Simulation summary

| compound | system | theory | remark | result |
|---|---|---|---|---|
| β-Si₃N₄(0001) termination carrying 6.0 NH₂ + 6.0 NH per nm² | F atom (bonded to N of the surface) of reacted ClF3 (split into ClF2 (with no bond to the surface) and F (on N)), coverage 0.67 per nm² | r²SCAN ΔSCF on r²SCAN+rVV10 geometries | not checked against measurements; other products may be lower | initial-state part of the F 1s BE shift, referenced to F bonded to Cl in gaseous ClF₃, mean over 3 such atoms -0.66 eV |
| clean (110)-oriented In₀.₅Ga₀.₅As surface | F atom (in F2N; bonded to N; one of 2 alike) of reacted NF3 (split into F2N (on As) and F (on Ga and In)), coverage 0.69 per nm² | r²SCAN ΔSCF on r²SCAN+rVV10 geometries | not checked against measurements; the alloy is an ordered stand-in; other products may be lower | ΔBE_initial(F 1s) vs. F bonded to N in NF₃(g) -1.60 eV |
| SiO₂(101) (α-cristobalite, single SiOH: 4.9 nm⁻²) | F atom (in F4H3N2W; bonded to W) of the adsorbed product of the step O-WF5* + N2H4 → O-WF4(NHNH2)* + HF (earlier: WF6 binds at O-H and loses F as HF), coverage 0.61 per nm² | r²SCAN ΔSCF on r²SCAN+rVV10 geometries | not checked against measurements; the product may have lower forms | ΔBE_initial(F 1s) vs. F bonded to W in WF₆(g) -1.29 eV |
| clean (110)-oriented InP surface | F atom (in F3S, which has no bond to the surface; bonded to S; F-S 1.58 Å; one of 2 alike) of reacted SF6 (split into F3S (with no bond to the surface), 2 × F (on In) and F (on P)), coverage 0.68 per nm² | r²SCAN ΔSCF on r²SCAN+rVV10 geometries | not checked against measurements; other products may be lower | ΔBE_initial(F 1s) vs. F bonded to S in SF₆(g) 0.25 eV |
| hexagonal La₂O₃ with a bare (0001) surface | F atom (bonded to 2 La of the surface) of reacted ClF3 (split into ClF (on La) and 2 × F (on La)), coverage 0.83 per nm² | r²SCAN ΔSCF on r²SCAN+rVV10 geometries | not checked against measurements; other products may be lower | initial-state part of the F 1s BE shift, referenced to F bonded to Cl in gaseous ClF₃, mean over 3 such atoms -2.83 eV |
| hydroxylated monoclinic HfO₂(001) surface (7.6 bridging OH/nm²) | F atom (bonded to Xe, and to Hf of the surface) of intact adsorbed XeF2, coverage 0.95 per nm² | r²SCAN ΔSCF on r²SCAN+rVV10 geometries | not checked against measurements; at best metastable, as a reacted form is lower | ΔBE_initial(F 1s) vs. F bonded to Xe in XeF₂(g) 0.96 eV |
| zinc-blende ZnS(110) with one H₂S per outermost Zn, two thirds intact and one third as SH + H | F atom (in F5W; bonded to W; F-W 1.86 Å; one of 4 alike) of the adsorbed product of the step S-H* + WF6 → S-WF5* + HF, coverage 0.82 per nm² | r²SCAN ΔSCF on r²SCAN+rVV10 geometries | not checked against measurements; the surface is metastable, as it has a lower form; the product may have lower forms | ΔBE_initial(F 1s) vs. F bonded to W in WF₆(g) -1.64 eV |